Relaxed structures from a DFT study of interstitial Be at the As core of the 30° Shockley partial in GaAs (F-43m)

They can include metastable forms and reference structures, such as a clean host or a free molecule. Learned potentials proposed many of the starting structures, and made any amorphous part.

The defect in the dipole's cell (As288BeGa288, charge +1), relaxed in r2SCAN:
577
Lattice="21.4436 -19.6645 0.9696 20.3312 19.6645 -0.8532 0 0 16.0337" pbc="T T T"
As 12.494 9.406 -0.361
Ga 28.726 10.237 -0.283
As 17.194 6.132 -0.184
As 24.154 6.126 -0.152
Ga 19.515 6.942 -0.152
Ga 26.46 6.942 -0.204
As 19.49 9.397 -0.165
As 26.429 9.395 -0.208
Ga 14.829 10.214 -0.235
Ga 21.807 10.21 -0.159
As 14.855 12.675 -0.206
Ga 24.124 13.486 -0.15
As 21.916 2.854 -0.072
Ga 17.258 3.678 -0.117
Ga 24.221 3.673 -0.097
As 21.812 12.668 -0.124
Ga 17.186 13.487 -0.135
As 24.158 15.944 -0.075
Ga 22.032 0.401 0.044
As 17.25 15.943 -0.047
Ga 19.58 16.777 -0.022
As 12.853 -0.433 0.12
Ga 15.147 0.41 0.076
Ga 26.864 -2.859 0.238
Ga 12.958 -2.897 0.282
As 29.296 -6.937 0.401
As 31.643 -3.588 0.395
Ga 10.707 -6.227 0.492
Ga 31.623 -6.07 0.495
As 10.688 -3.785 0.485
As 8.387 -6.989 0.601
Ga 6.131 -2.889 0.724
Be 9.754 -0.695 0.75
Ga 33.997 -2.811 0.86
As 6.245 -0.415 0.862
Ga 3.971 0.431 0.957
As 41.215 -0.424 1.1
Ga 38.928 0.413 1.164
As 4.223 2.883 1.201
As 34.161 -0.37 1.285
Ga 6.574 3.699 1.259
As 6.636 6.153 1.363
Ga 34.489 3.745 1.507
As 34.529 6.186 1.539
Ga 8.983 6.93 1.551
Ga 11.328 10.253 1.616
As 11.412 2.82 1.689
As 32.19 2.992 1.678
As 13.686 6.129 1.724
Ga 29.91 6.998 1.674
As 29.892 9.438 1.695
Ga 13.744 3.672 1.802
As 27.623 6.135 1.791
Ga 16.016 6.944 1.805
As 16 9.401 1.783
As 22.961 9.391 1.842
Ga 18.325 10.213 1.836
Ga 25.271 10.202 1.806
As 25.262 12.655 1.841
As 18.435 2.858 1.909
As 25.385 2.856 1.911
Ga 20.748 3.672 1.92
Ga 27.682 3.679 1.852
As 20.681 6.125 1.861
Ga 22.993 6.937 1.852
As 18.34 12.671 1.872
Ga 20.66 13.489 1.89
As 23.223 -0.419 2.047
As 30.043 -0.411 1.954
Ga 25.524 0.403 2.009
As 20.713 15.946 1.974
Ga 23.029 16.782 1.955
As 16.282 -0.417 2.102
Ga 18.58 0.408 2.058
As 18.728 -16.789 2.21
Ga 21.039 -15.956 2.175
As 21.046 -3.684 2.189
Ga 16.406 -2.87 2.212
Ga 23.359 -2.87 2.192
Ga 11.768 0.435 2.172
As 21.107 -13.501 2.253
Ga 16.499 -12.67 2.313
Ga 23.426 -12.681 2.261
As 16.505 -10.22 2.336
As 23.451 -10.225 2.29
Ga 18.814 -9.405 2.292
Ga 25.776 -9.412 2.332
As 18.793 -6.952 2.274
As 25.769 -6.956 2.306
Ga 14.157 -6.156 2.347
Ga 21.105 -6.138 2.258
As 14.109 -3.7 2.291
As 28.053 -3.68 2.285
Ga 30.373 -2.824 2.321
Ga 28.095 -6.136 2.378
Ga 32.168 0.652 2.381
As 30.45 -10.258 2.481
Ga 11.876 -9.436 2.458
As 11.861 -6.992 2.486
As 32.793 -6.935 2.535
Ga 7.233 -6.202 2.63
Ga 9.545 -3.028 2.556
As 7.235 -3.756 2.698
Ga 35.133 -6.152 2.756
As 35.189 -3.693 2.844
Ga 37.543 -2.892 2.934
As 9.598 -0.585 2.853
Ga 7.388 0.457 2.885
As 2.846 -0.417 2.96
Ga 0.556 0.421 3.024
As 37.785 -0.438 3.149
Ga 35.502 0.363 3.252
As 7.76 2.867 3.273
As 35.616 2.852 3.463
Ga 10.149 3.593 3.617
As 10.156 6.076 3.594
Ga 33.38 6.989 3.56
As 12.492 9.405 3.649
Ga 31.085 3.846 3.691
As 31.051 6.261 3.682
Ga 12.488 6.93 3.701
Ga 28.736 10.217 3.724
As 14.939 2.848 3.846
As 28.843 2.859 3.843
As 17.192 6.128 3.825
Ga 26.465 6.945 3.802
As 19.489 9.395 3.842
As 26.432 9.396 3.799
Ga 14.825 10.218 3.775
Ga 21.806 10.21 3.85
As 14.845 12.682 3.805
As 21.92 2.854 3.933
Ga 17.259 3.675 3.894
Ga 24.222 3.67 3.909
As 24.16 6.124 3.854
Ga 19.514 6.94 3.857
As 21.812 12.667 3.884
Ga 17.177 13.488 3.878
Ga 24.124 13.485 3.86
As 24.163 15.945 3.937
Ga 22.064 0.402 4.04
Ga 28.916 0.378 3.98
As 17.233 15.945 3.973
Ga 19.56 16.777 3.99
As 19.77 -0.416 4.058
As 26.631 -0.423 4.056
Ga 15.136 0.405 4.11
As 22.182 -16.782 4.173
Ga 17.576 -15.964 4.23
Ga 24.51 -15.95 4.182
As 17.58 -3.691 4.212
As 24.534 -3.691 4.219
Ga 19.882 -2.868 4.182
As 12.845 -0.44 4.216
As 17.641 -13.506 4.301
As 24.583 -13.495 4.267
Ga 19.95 -12.683 4.265
Ga 26.915 -12.681 4.331
As 19.968 -10.226 4.293
Ga 22.284 -9.41 4.29
As 15.33 -6.964 4.336
As 22.269 -6.955 4.271
Ga 17.634 -6.143 4.278
Ga 24.59 -6.144 4.295
Ga 12.961 -2.899 4.305
Ga 26.852 -2.867 4.253
As 13.05 -10.24 4.434
As 26.95 -10.221 4.351
Ga 15.35 -9.413 4.35
As 29.298 -6.934 4.408
As 31.658 -3.586 4.4
Ga 29.285 -9.407 4.459
Ga 10.704 -6.211 4.52
Ga 31.628 -6.069 4.5
As 8.392 -7.003 4.612
As 10.691 -3.766 4.555
Ga 6.142 -2.894 4.742
Ga 34.036 -2.848 4.854
As 6.294 -0.426 4.89
Ga 32.251 0.648 4.865
Ga 4.009 0.428 4.978
As 41.156 -0.421 5.122
Ga 38.865 0.415 5.201
As 4.227 2.883 5.212
As 34.374 -0.435 5.28
Ga 6.575 3.697 5.276
As 6.637 6.153 5.374
Ga 34.51 3.749 5.483
As 34.537 6.188 5.544
As 32.227 2.972 5.641
Ga 8.981 6.934 5.559
Ga 11.326 10.256 5.624
As 11.383 2.779 5.702
As 13.676 6.109 5.732
Ga 29.904 7 5.714
As 29.893 9.435 5.718
Ga 13.724 3.644 5.809
Ga 27.673 3.681 5.83
As 27.618 6.136 5.8
Ga 16.008 6.934 5.812
As 15.995 9.393 5.789
As 22.96 9.388 5.849
Ga 18.322 10.206 5.843
Ga 25.27 10.196 5.814
As 25.258 12.647 5.85
As 18.447 2.858 5.915
As 25.378 2.854 5.92
Ga 20.756 3.673 5.927
As 20.684 6.125 5.867
Ga 22.996 6.936 5.858
As 18.338 12.663 5.877
Ga 20.656 13.484 5.896
As 30.241 -0.354 5.951
Ga 25.488 0.4 6.046
As 20.705 15.941 5.976
Ga 23.017 16.78 5.957
As 16.35 -0.426 6.082
As 23.199 -0.422 6.072
Ga 18.628 0.41 6.052
As 18.713 -16.787 6.223
Ga 21.028 -15.953 6.187
As 21.045 -3.687 6.202
Ga 16.43 -2.879 6.215
Ga 23.356 -2.873 6.203
Ga 11.634 0.372 6.238
As 21.101 -13.498 6.263
Ga 16.505 -12.668 6.319
Ga 23.421 -12.675 6.271
As 16.507 -10.219 6.347
As 23.451 -10.219 6.299
Ga 18.815 -9.406 6.302
Ga 25.777 -9.405 6.344
As 18.793 -6.953 6.286
As 25.776 -6.946 6.315
Ga 21.104 -6.139 6.269
As 14.141 -3.72 6.288
As 28.076 -3.66 6.289
Ga 30.401 -2.787 6.32
Ga 14.175 -6.173 6.35
Ga 28.105 -6.121 6.384
As 30.449 -10.256 6.49
Ga 11.889 -9.476 6.456
As 11.891 -7.045 6.465
As 32.788 -6.933 6.546
Ga 7.23 -6.215 6.635
Ga 9.531 -3.026 6.62
As 7.226 -3.774 6.717
Ga 35.127 -6.15 6.775
As 35.172 -3.69 6.879
As 2.821 -0.417 6.944
Ga 37.52 -2.879 6.954
Ga 0.546 0.426 7.008
Ga 7.338 0.435 6.96
As 9.514 -0.624 7.227
As 37.7 -0.418 7.2
Ga 35.404 0.442 7.338
As 7.752 2.855 7.288
As 35.595 2.901 7.485
Ga 10.146 3.601 7.62
As 10.153 6.081 7.6
Ga 33.379 6.974 7.573
Ga 31.086 3.724 7.679
As 31.072 6.175 7.682
Ga 12.487 6.932 7.705
As 12.492 9.405 7.654
Ga 28.726 10.221 7.732
As 14.952 2.851 7.847
As 28.814 2.881 7.843
As 17.197 6.133 7.831
Ga 26.46 6.936 7.813
As 26.428 9.387 7.808
Ga 14.827 10.213 7.782
As 14.851 12.674 7.81
Ga 29 0.437 7.916
As 21.92 2.853 7.945
Ga 17.266 3.681 7.896
Ga 24.223 3.671 7.92
As 24.154 6.123 7.865
Ga 19.517 6.942 7.864
As 19.488 9.396 7.851
Ga 21.804 10.207 7.857
As 21.804 12.663 7.893
Ga 17.181 13.485 7.882
Ga 24.114 13.478 7.866
As 24.135 15.933 7.941
As 26.699 -0.411 8.036
As 17.241 15.942 7.97
Ga 19.567 16.776 7.996
As 12.976 -0.463 8.128
As 19.755 -0.417 8.085
Ga 15.223 0.413 8.066
Ga 22.048 0.401 8.065
As 22.18 -16.779 8.178
Ga 17.573 -15.957 8.246
Ga 24.507 -15.945 8.188
As 17.58 -3.692 8.23
As 24.542 -3.683 8.227
Ga 19.881 -2.869 8.196
As 17.637 -13.5 8.314
As 24.581 -13.492 8.274
Ga 19.948 -12.68 8.276
Ga 26.915 -12.685 8.341
As 19.969 -10.224 8.304
Ga 22.285 -9.406 8.301
As 22.273 -6.951 8.28
Ga 17.632 -6.146 8.292
Ga 24.594 -6.138 8.303
Ga 12.995 -2.924 8.297
Ga 26.863 -2.859 8.255
As 26.949 -10.223 8.361
Ga 15.346 -9.422 8.363
As 15.328 -6.97 8.353
As 29.294 -6.934 8.418
As 31.642 -3.587 8.412
As 13.043 -10.249 8.454
Ga 29.283 -9.407 8.467
Ga 10.735 -6.317 8.49
Ga 31.623 -6.068 8.512
As 10.764 -3.907 8.488
As 8.394 -7.009 8.615
Ga 6.1 -2.901 8.738
Ga 33.997 -2.81 8.878
As 6.131 -0.427 8.885
Ga 3.892 0.448 8.989
As 41.189 -0.424 9.122
Ga 38.909 0.414 9.183
As 4.214 2.889 9.222
As 34.162 -0.368 9.303
Ga 6.58 3.687 9.286
As 6.635 6.146 9.386
Ga 34.489 3.744 9.529
As 34.529 6.185 9.566
Ga 8.98 6.933 9.567
Ga 11.327 10.254 9.632
As 11.431 2.811 9.685
As 32.19 2.992 9.697
As 13.69 6.131 9.734
Ga 29.91 6.993 9.691
As 29.894 9.431 9.713
As 9.582 -0.627 9.769
Ga 13.748 3.675 9.808
As 27.623 6.133 9.809
Ga 16.018 6.946 9.82
As 16 9.402 9.799
Ga 25.272 10.202 9.82
As 18.441 2.859 9.924
As 25.384 2.855 9.929
Ga 20.751 3.673 9.935
Ga 27.682 3.677 9.87
As 20.683 6.126 9.877
Ga 22.995 6.937 9.869
As 22.962 9.391 9.858
Ga 18.325 10.213 9.853
As 18.337 12.67 9.889
As 25.264 12.654 9.851
Ga 20.656 13.486 9.907
As 30.044 -0.411 9.973
Ga 11.771 0.396 10.049
Ga 25.524 0.402 10.031
As 20.701 15.943 9.991
Ga 23.014 16.776 9.969
As 16.311 -0.419 10.111
As 23.224 -0.419 10.073
Ga 18.599 0.41 10.078
As 18.72 -16.787 10.229
Ga 21.031 -15.952 10.194
As 21.048 -3.684 10.213
Ga 16.423 -2.873 10.228
Ga 23.361 -2.87 10.212
As 21.102 -13.498 10.272
Ga 16.499 -12.67 10.334
Ga 23.421 -12.677 10.281
As 23.449 -10.222 10.309
Ga 18.814 -9.406 10.313
As 18.794 -6.953 10.298
As 25.768 -6.953 10.325
Ga 21.106 -6.138 10.278
As 14.134 -3.715 10.309
As 28.053 -3.679 10.303
Ga 30.373 -2.823 10.339
As 16.505 -10.22 10.36
Ga 25.774 -9.409 10.352
Ga 14.168 -6.168 10.364
Ga 28.094 -6.135 10.396
Ga 9.559 -3.018 10.409
Ga 32.169 0.652 10.4
As 30.448 -10.256 10.498
Ga 11.885 -9.463 10.48
As 11.88 -7.027 10.5
As 32.792 -6.935 10.551
Ga 7.236 -6.2 10.633
As 7.25 -3.754 10.688
Ga 35.132 -6.152 10.773
Ga 7.485 0.41 10.768
As 35.187 -3.693 10.862
Ga 37.541 -2.892 10.954
As 2.796 -0.422 10.98
Ga 0.521 0.425 11.048
As 37.782 -0.439 11.173
Ga 35.5 0.363 11.274
As 7.799 2.825 11.275
As 35.615 2.851 11.484
Ga 10.173 3.599 11.607
As 10.163 6.08 11.602
Ga 33.379 6.995 11.588
Ga 31.086 3.848 11.71
As 31.051 6.263 11.702
Ga 12.494 6.935 11.711
As 12.495 9.408 11.664
Ga 28.736 10.222 11.736
As 17.194 6.13 11.84
Ga 26.465 6.947 11.818
As 26.432 9.398 11.814
Ga 14.827 10.221 11.791
As 14.846 12.684 11.822
As 14.939 2.858 11.855
As 28.843 2.86 11.862
Ga 17.261 3.677 11.907
Ga 24.221 3.67 11.927
As 24.159 6.125 11.871
Ga 19.515 6.941 11.873
As 19.491 9.396 11.859
Ga 21.808 10.211 11.865
As 21.814 12.668 11.899
Ga 17.178 13.488 11.896
Ga 24.127 13.486 11.87
As 24.169 15.945 11.94
Ga 28.917 0.379 11.999
As 21.918 2.854 11.952
As 17.234 15.945 11.992
Ga 19.562 16.776 12.012
As 12.814 -0.443 12.122
As 19.759 -0.415 12.09
As 26.632 -0.422 12.077
Ga 15.108 0.413 12.075
Ga 22.057 0.403 12.066
As 22.176 -16.78 12.19
Ga 24.505 -15.946 12.2
As 17.577 -3.687 12.24
As 24.534 -3.69 12.239
Ga 19.88 -2.867 12.205
Ga 17.573 -15.964 12.251
As 17.64 -13.506 12.322
As 24.581 -13.492 12.286
Ga 19.949 -12.682 12.285
Ga 26.915 -12.682 12.348
As 19.968 -10.226 12.314
Ga 22.284 -9.409 12.31
As 22.269 -6.954 12.291
Ga 17.632 -6.14 12.301
Ga 24.589 -6.143 12.314
Ga 12.956 -2.896 12.295
Ga 26.853 -2.867 12.272
As 26.95 -10.221 12.368
Ga 15.349 -9.41 12.374
As 15.327 -6.96 12.364
As 29.299 -6.934 12.426
As 31.658 -3.586 12.417
As 13.047 -10.232 12.47
Ga 29.285 -9.408 12.476
Ga 10.691 -6.184 12.483
Ga 31.629 -6.069 12.518
As 10.67 -3.727 12.459
As 8.389 -6.996 12.619
Ga 6.149 -2.893 12.73
As 6.331 -0.425 12.808
Ga 34.036 -2.849 12.872
Ga 4.034 0.426 12.937
Ga 32.251 0.648 12.884
As 41.153 -0.423 13.154
Ga 38.864 0.414 13.228
As 4.239 2.878 13.216
As 34.373 -0.436 13.301
Ga 6.594 3.677 13.271
As 6.644 6.139 13.38
Ga 34.509 3.751 13.504
As 34.537 6.19 13.567
Ga 8.987 6.927 13.571
Ga 11.328 10.254 13.641
As 11.411 2.826 13.7
As 32.227 2.973 13.66
As 13.687 6.129 13.746
Ga 29.905 7.01 13.731
As 29.89 9.448 13.736
Ga 13.742 3.673 13.822
Ga 27.673 3.685 13.848
As 27.619 6.141 13.818
Ga 16.017 6.945 13.828
As 16.001 9.402 13.806
Ga 25.27 10.2 13.83
As 18.436 2.859 13.933
As 25.378 2.857 13.938
Ga 20.749 3.671 13.945
As 20.682 6.124 13.885
Ga 22.994 6.936 13.875
As 22.961 9.389 13.866
Ga 18.327 10.211 13.86
As 18.345 12.668 13.894
As 25.259 12.651 13.863
Ga 20.665 13.489 13.912
As 30.242 -0.354 13.969
As 20.722 15.946 13.992
Ga 23.039 16.783 13.968
As 16.275 -0.414 14.098
As 23.197 -0.421 14.092
Ga 11.694 0.422 14.108
Ga 18.577 0.409 14.071
Ga 25.487 0.403 14.065
As 18.714 -16.788 14.242
Ga 21.029 -15.954 14.205
As 21.042 -3.685 14.223
Ga 16.405 -2.867 14.23
Ga 23.354 -2.872 14.223
As 21.102 -13.499 14.282
Ga 16.504 -12.666 14.339
Ga 23.422 -12.675 14.29
As 23.452 -10.22 14.317
Ga 18.814 -9.404 14.322
As 18.791 -6.951 14.307
As 25.778 -6.946 14.332
Ga 21.103 -6.138 14.288
As 14.109 -3.698 14.305
As 28.077 -3.661 14.307
Ga 30.402 -2.787 14.338
As 16.506 -10.217 14.368
Ga 25.778 -9.404 14.36
Ga 14.156 -6.153 14.368
Ga 28.107 -6.122 14.402
As 30.451 -10.261 14.506
Ga 11.872 -9.424 14.476
As 11.853 -6.975 14.48
Ga 9.523 -3.019 14.514
As 32.789 -6.935 14.563
Ga 7.229 -6.206 14.645
As 7.225 -3.764 14.715
As 9.551 -0.589 14.683
Ga 35.128 -6.15 14.793
As 35.174 -3.691 14.897
As 2.878 -0.416 14.942
Ga 7.366 0.448 14.884
Ga 37.523 -2.88 14.973
Ga 0.586 0.421 15.021
As 37.701 -0.42 15.223
As 7.761 2.856 15.299
Ga 35.405 0.441 15.358
As 35.598 2.898 15.501
Ga 10.152 3.595 15.628
As 10.158 6.077 15.618
Ga 33.373 6.991 15.587
Ga 31.086 3.728 15.696
As 31.071 6.181 15.698
Ga 12.491 6.933 15.723
Ga 29.001 0.439 15.932
As 14.939 2.854 15.868
As 28.815 2.884 15.859
As 19.732 -0.415 16.095
As 26.702 -0.41 16.051
As 22.191 -16.783 16.191
Ga 24.519 -15.953 16.199
As 17.562 -3.684 16.243
As 24.544 -3.684 16.243
Ga 19.868 -2.867 16.212
Ga 17.576 -15.959 16.264
As 17.64 -13.502 16.331
As 24.588 -13.498 16.288
Ga 19.95 -12.681 16.294
Ga 26.921 -12.689 16.347
As 19.971 -10.225 16.32
Ga 22.287 -9.407 16.318
As 22.275 -6.952 16.297
Ga 17.622 -6.139 16.307
Ga 24.595 -6.139 16.32
As 26.952 -10.227 16.373
Ga 15.34 -9.411 16.379
As 15.315 -6.958 16.367
As 13.032 -10.224 16.466
Ga 29.285 -9.411 16.482
